Calculated properties

Task: estimate the optB86b-vdW result for a heterostructure of monolayer PtSe$_2$ on polar monolayer CuGaP$_2$Se$_6$ (PtSe$_2$ on the polar layer's Cu-bearing face, √3×√3 on 1×1 cells twisted by 30°, polar layer strained to fit with its dipole pointing at the interface) (remark: not checked against measurements).
Answer: VB edge position relative to E$_{vac}$ on the upper side -5.613 eV and vacuum-aligned CBM (top-side vacuum reference) -4.636 eV

Task: estimate the DFT (LDA) result for a bilayer of GaSe-type GaInSe2 (Se-Ga-In-Se from the bottom) in AbbA CaaC stacking (bottom-up stacking notation, uppercase anions) (remark: not checked against measurements).
Answer: VB edge position relative to E$_{vac}$ on the upper side -5.926 eV and vacuum-aligned CBM (top-side vacuum reference) -4.880 eV